Calculated properties

HSE06 on r2SCAN geometries gives an O atom (bonded to 2 In and 1 Ga; 3.02 Å from the defect) at an O vacancy holding two H (charge +2; as one H on metal and a hydroxyl; the missing O was bonded to 1 In, 2 Ga and 1 Zn; nearest metals Ga at 1.8 Å, Ga at 2.3 Å, In at 2.4 Å, Zn at 2.8 Å and Ga at 3.4 Å) in amorphous multicomponent oxide with In, Ga and Zn cations in a mole ratio of 2:3:1 (remark: such values missed their lab check; a learned potential made the glass; the sign means little, as η is near 1) a nuclear quadrupole coupling constant C_Q of ¹⁷O of 2.22 MHz.